## ZnCu5Pt2 [#55]
r2SCAN meta-GGA results
electrons per atom (filled shells, Pt 5d): 9.3
band centre from the Fermi level (filled shells, Pt 5d): -3.34 eV
electrons per atom (filled shells, Cu 3d): 9.8
band centre from the Fermi level (filled shells, Cu 3d): -2.63 eV
electrons per atom (filled shells, Zn 3d): 10
band centre from the Fermi level (filled shells, Zn 3d): -7.42 eV

## CeLiP4O12 [#15]
r2SCAN+U results
electrons per atom (filled shells, O 2p): 4.8
band centre from the valence band top (filled shells, O 2p): -5.33 eV

## BaTe [#194]
r2SCAN+rVV10 results
electrons per atom (filled shells, Ba 5p): 6.0
band centre from the valence band top (filled shells, Ba 5p): -13.02 eV
electrons per atom (filled shells, Te 5s): 1.9
band centre from the valence band top (filled shells, Te 5s): -9.66 eV
electrons per atom (filled shells, Te 5p): 5.4
band centre from the valence band top (filled shells, Te 5p): -1.35 eV

## AlInRb2Se4 [#70]
r2SCAN+rVV10 results
electrons per atom (filled shells, Rb 4p): 6.0
band centre from the valence band top (filled shells, Rb 4p): -10.78 eV
electrons per atom (filled shells, In 5s): 1.0
band centre from the valence band top (filled shells, In 5s): -5.86 eV
electrons per atom (filled shells, In 5p): 1.7
electrons per atom (filled shells, Al 3p): 1.7

## CaSr2SbO6 [#12]
r2SCAN meta-GGA results
electrons per atom (filled shells, Sb 5s): 0.6
band centre from the Fermi level (filled shells, Sb 5s): -6.90 eV
electrons per atom (filled shells, Sb 5p): 1.0
band centre from the Fermi level (filled shells, Sb 5p): -3.77 eV
electrons per atom (filled shells, O 2p): 5.2
band centre from the Fermi level (filled shells, O 2p): -1.58 eV

## Ag4Au4Ga [I4/mmm]
r2SCAN meta-GGA results
electrons per atom (filled shells, Ga 4p): 2.6
band centre from the Fermi level (filled shells, Ga 4p): -3.77 eV

## IrRhYGe2 [#129]
r2SCAN meta-GGA results
electrons per atom (filled shells, Ge 4s): 1.3
band centre from the Fermi level (filled shells, Ge 4s): -9.58 eV
electrons per atom (filled shells, Ge 4p): 2.8
band centre from the Fermi level (filled shells, Ge 4p): -3.97 eV

## AlAu6Ca [#123]
r2SCAN meta-GGA results
electrons per atom (filled shells, Au 5d): 9.7
band centre from the Fermi level (filled shells, Au 5d): -4.70 eV
electrons per atom (filled shells, Al 3p): 2.4
band centre from the Fermi level (filled shells, Al 3p): -4.35 eV

## Sr2PtGa3Al4 [P-4m2]
r2SCAN meta-GGA results
electrons per atom (filled shells, Al 3p): 2.2
band centre from the Fermi level (filled shells, Al 3p): -3.40 eV

## C16H28Mg3N2O24 [#2]
r2SCAN+rVV10 results
electrons per atom (filled shells, O 2p): 4.9
band centre from the valence band top (filled shells, O 2p): -3.03 eV

## CuMnBaAs2 [#119]
r2SCAN meta-GGA results
electrons per atom (filled shells, Ba 5p): 6.0
band centre from the Fermi level (filled shells, Ba 5p): -13.89 eV
electrons per atom (filled shells, Mn 3d): 5.5
band centre from the Fermi level (filled shells, Mn 3d): -3.30 eV
electrons per atom (filled shells, Cu 3d): 9.7
band centre from the Fermi level (filled shells, Cu 3d): -2.95 eV

## Cu2YSr [#123]
r2SCAN meta-GGA results
electrons per atom (filled shells, Y 4d): 2.5
band centre from the Fermi level (filled shells, Y 4d): -1.93 eV
electrons per atom (filled shells, Cu 3d): 9.8
band centre from the Fermi level (filled shells, Cu 3d): -3.02 eV

## Ca2InGaF8 [P2/m]
r2SCAN meta-GGA results
electrons per atom (filled shells, Ga 4p): 0.6
band centre from the valence band top (filled shells, Ga 4p): -6.68 eV
electrons per atom (filled shells, F 2p): 5.7
band centre from the valence band top (filled shells, F 2p): -5.07 eV

## Zn4AsPI2 [#82]
r2SCAN+rVV10 results
electrons per atom (filled shells, Zn 3d): 10
band centre from the valence band top (filled shells, Zn 3d): -6.55 eV
electrons per atom (filled shells, As 4s): 1.8
band centre from the valence band top (filled shells, As 4s): -10.28 eV
electrons per atom (filled shells, As 4p): 4.7
band centre from the valence band top (filled shells, As 4p): -1.78 eV

## Ga8AuPd2 [#12]
r2SCAN meta-GGA results
electrons per atom (filled shells, Ga 4p): 2.0
band centre from the Fermi level (filled shells, Ga 4p): -4.39 eV

## CoCuRb2F6 [#65]
r2SCAN+U results
electrons per atom (filled shells, Rb 4p): 6.0
band centre from the valence band top (filled shells, Rb 4p): -8.63 eV
electrons per atom (filled shells, Cu 3d): 9.1
band centre from the valence band top (filled shells, Cu 3d): -2.01 eV
electrons per atom (filled shells, Co 3d): 7.1
band centre from the valence band top (filled shells, Co 3d): -2.24 eV